crystal	space group	case	theory	remark	net spin moment of the cell [μB]	largest spin moment on one atom [μB]
monoclinic ordered Hf0.5Zr0.5S1.25Se0.75	Pm	neutral point defect V_{Se} (site 3 of 3), supercell size: 24 atoms	rVV10	doubtful: the moment doesn't fit the electron count, so bands are partly filled on this k-mesh	1.451	0.228
tetragonal potassium μ-oxo-bis(pentachlororuthenate(IV))	I4/mmm	point defect Ca_{K} (12-fold site), 12.5% Ca doping	DFT-r2SCAN	-	1	0.869